First-principles data

| Crystal | Space group | Case | Functional | Remark | Result |
|---|---|---|---|---|---|
| tungsten dinitride | P6_422 | - | DFT-r2SCAN | - | energy of formation -0.30 eV/atom |
| SmBi2O4Br | P4/mmm | evaluated at temperature T = 600 K | DFT-r2SCAN | - | median free path (heat carriers) 18 nm; median speed (heat carriers) 2.1 km/s; median lifetime (heat carriers) 7.5 ps |
| Gd5In3O | I4/mcm | - | DFT-r2SCAN | - | rms displacement along one axis at 298 K (Gd) 0.101 Å; rms displacement along one axis at 298 K (In) 0.097 Å; rms displacement along one axis at 298 K (O) 0.095 Å |
| BaAl4Se7 | Pc | - | r2SCAN and r2SCAN+rVV10 | - | static permittivity 12.3 |
| Cs2Ni3S4 | Fmmm | - | DFT-r2SCAN | without LO-TO splitting | top optical phonon 375 cm-1 |
| pyroxene CaNiGe2O6 | - | evaluated at temperature T = 300 K | r2SCAN+U | - | lattice thermal conductivity (a) 5.3 W/(m K); lattice thermal conductivity (b) 4.6 W/(m K); lattice thermal conductivity (c) 7.1 W/(m K) |
| RbKNa2S2 | P4mm | - | r2SCAN+rVV10 | - | rms displacement along one axis at 0 K (Rb) 0.054 Å; rms displacement along one axis at 0 K (K) 0.070 Å; rms displacement along one axis at 0 K (Na) 0.068 Å; rms displacement along one axis at 0 K (S) 0.060 Å |
| Al2AsP | P-4m2 | - | DFT-r2SCAN | - | static permittivity 9.8 |
| SrLaInO4 | Pca2_1 | - | DFT-r2SCAN | - | highest polar longitudinal frequency 624 cm-1 |
| Cs4CdNi3F12 | R-3m | - | DFT-HSE06 | - | electronic permittivity 2.40; refractive index 1.55; birefringence 0.011; reflectance below the gap 0.047; electronic polarisability 25.4 Å³ per formula unit |
| Ag2CuTaTe4 | P-42m | p-type conduction | HSE06 + SOC | - | highest power factor over relaxation time (300 K) 6.0 ×10¹⁰ W/(m K² s); highest power factor over relaxation time (600 K) 19 ×10¹⁰ W/(m K² s); highest power factor over relaxation time (900 K) 31 ×10¹⁰ W/(m K² s) |
| Sr2GaGeN | P2_1/m | - | HSE06 + SOC | - | undoped conductivity over relaxation time (300 K) 0.00023 ×10¹⁸ per Ω m s; undoped conductivity over relaxation time (600 K) 0.081 ×10¹⁸ per Ω m s; undoped conductivity over relaxation time (900 K) 0.71 ×10¹⁸ per Ω m s |
| TlHoS2 | R-3m | - | r2SCAN and r2SCAN+rVV10 | - | electronic permittivity 6.69; ionic permittivity 15.2; refractive index 2.59; birefringence 0.123; reflectance below the gap 0.196; electronic polarisability 15.9 Å³ per formula unit |
| MgTiIrGa | F-43m | - | DFT-r2SCAN | - | largest shear thickness coupling k2 1.0 %; largest clamped film e31f 0.60 C/m²; largest harvesting figure 1.1 GPa |
| NaPdZr2F11 | C2/m | - | DFT-r2SCAN | - | nearest neighbours (Zr–F) 1.96 Å; nearest neighbours (Pd–F) 2.16 Å; nearest neighbours (Na–F) 2.22 Å |
| Ca2PdNbO6 | P21/m | at 300 K | DFT-r2SCAN | - | median free path (heat carriers) 26 nm; median speed (heat carriers) 3.3 km/s; median lifetime (heat carriers) 6.8 ps |